Calculated properties

Compound, System, Functional, Remark, Energy with respect to surface-adsorbed N [eV]
N incorporated interstitially just under the mixed Si–Ti termination of Ti5Si3(0001), "the most weakly bound atom of an adsorbed layer of 10.4 N atoms/nm² (5 per cell), with the others left on the surface, most stable site 2.15 to 4.3 Å deep", BEEF-vdW on rescaled rev-vdW-DF2 geometries, "the same calculation in rev-vdW-DF2 missed its lab check on pure metals; metastable, as a structure with one of the layer's atoms under the surface lies lower; reference state: metastable, as a structure with one of the layer's atoms under the surface lies lower", -3.19